With r2SCAN, we obtain for Ba2Au4In3Sb (P-4m2) an optical reflectivity R at 450 nm of 55 %, an optical reflectivity R at 550 nm of 62 %, an optical reflectivity R at 633 nm of 64 % and an optical reflectivity R at 650 nm of 64 %.